First-principles data

| compound | symmetry | case | method | remark | mean electron effective mass [electron masses] | experiment |
|---|---|---|---|---|---|---|
| ZnHg2SSe2 | Cmc21 | - | mBEEF | - | 0.04 | - |
| hexagonal FeN₃O₃Br | P6₃mc | at 3 GPa | rVV10 | doubtful | 4.49 | - |
| triclinic C₁₂H₈N₂Se₄ | P1̄ | - | mBEEF | - | 0.56 | - |
| rhombohedral Ag₃NbS₃Se | R3m | - | mTASK | - | 1.82 | - |
| orthorhombic CH₄N₂Se | P2₁2₁2 | - | DFT-LDA | - | 1.26 | - |
| triclinic C₁₈H₁₂N₂O₂ | P1̄ | - | r2SCAN+D3(BJ) | - | 4.63 | - |
| ZnTlN3O6 | R3 | - | mTASK | doubtful | 4.67 | - |
| tetragonal anhydrous calcium sulfate | I4₁/a | - | r²SCAN | - | 1.23 | - |
| rhombohedral elemental phosphorus | R3̄m | - | DFT-LDA | - | 0.30 | P (black phosphorus, Cmce): electron mass = 0.38 m_e (single crystal, cyclotron mass, field perpendicular to ab plane, 10.4 meV, cyclotron resonance) |
| monoclinic AgZn₂GaS₂Se₂ | Cm | - | r²SCAN | - | 0.18 | - |
| rhombohedral BaBi₂Ga₂O₇ | R32 | at the lattice parameters of BaBi₂Al₂O₇ | GGA-PBEsol | - | 0.86 | - |
| orthorhombic elemental chlorine | Cmce | uniaxial strain ∥ [100]: +2.25% | rev-vdW-DF2 | - | 3.69 | - |
| hexagonal ScGa₃C₃ | P6₃/mmc | - | r2SCAN+rVV10 | - | 0.48 | - |
| rhombohedral KNaSr₂Cl₆ | R3 | (101̄0) in-plane biaxial strain of -2.4% | r²SCAN | - | 0.45 | - |
| monoclinic Mg₂VO₃ | C2/m | - | HISS | - | 0.40 | - |
| rhombohedral AuAlS₂ | R3m | - | GGA-PBEsol | - | 0.14 | - |
| trigonal Pb₂Mg₄SSe₅ | P3m1 | at the lattice parameters of Pb₂Cd₄SSe₅ | r²SCAN | - | 0.90 | - |
| C7Br5N | Pc | - | HSE06+D3 | doubtful | 3.74 | - |
| Y2SSe2 | R3m | - | r2SCAN+rVV10 | - | 0.72 | - |
| Si20H46N2O2Zn2 | P-1 | - | DFT-LDA | doubtful | 1.47 | - |
| C4H16B5NO11 | P1 | - | rVV10 | doubtful: the cell isn't fully relaxed | 0.72 | - |
| monoclinic C₄H₈N₂O₃ | P2₁ | - | rVV10 | - | 3.17 | - |
| petzite (Ag₃AuTe₂) | - | - | r²SCAN | - | 0.27 | - |
| trigonal MgCd₂Se₃ | P3m1 | - | GGA-PBEsol | - | 0.09 | - |
| tetragonal Ba₂ZrO₂Se₂ | I4/mmm | - | mBJ | doubtful | 0.83 | - |
| monoclinic Li₂CdGeS₃Se | Cm | - | SCAN | - | 0.24 | - |
| trigonal Mg₃Zn₃S₄Se₂ | P3m1 | uniaxial strain ∥ [11̄00]: +2% | GGA-PBEsol | - | 0.18 | - |
| trigonal Mg₅HgS₄Se₂ | P3m1 | (112̄0) in-plane biaxial strain of -3% | LAK | - | 0.28 | - |
| tetragonal ZnZrN₂ | I4₁/amd | - | GGA-PBEsol | - | 0.39 | - |
| NaPtO6I | P312 | - | GGA-PBEsol | - | 0.94 | - |
| tetragonal Rb₂CdGeSe₄ | I4̄ | - | GGA-PBEsol | - | 0.27 | - |
| tetragonal K₂Mg₂SbBi | I4̄m2 | - | r²SCAN | - | 0.13 | - |